DFT results

[SCAN+rVV10] ordered Ga0.75Al0.25P0.25As0.75 in P3m1: energy of formation = -0.42 eV per atom
[HSE06] NaCaBN2 in I-4m2: energy of formation = -0.93 eV per atom
[LDA] AgAsCO in P21/m: energy of formation = 0.01 eV per atom
[PET-OMat-S (machine-learned potential)] In3Ga2AlSb6 in Pmm2: energy of formation = -0.11 eV per atom
[vdW-DF-C09] ordered Sn0.25Si0.75O2 in P1 (remark: doubtful: it includes the strain energy of another functional's geometry): energy of formation = -2.31 eV per atom
[HSE06] NbRu2CN2 in Amm2 (remark: doubtful: it includes the strain energy of another functional's geometry): energy of formation = 0.06 eV per atom
[HSE06] MgPb3SnSe5 in R3m: energy of formation = -0.69 eV per atom
[PBEsol] LaTi2Zn4 in I4/mmm: energy of formation = -0.29 eV per atom